Mg5Au4 in P63/mcm; r²SCAN; ΔE$_f$ -0.54 eV per atom
CaMn$_2$PuO$_6$ in Cm; r2SCAN+U; ΔE$_f$ -2.71 eV per atom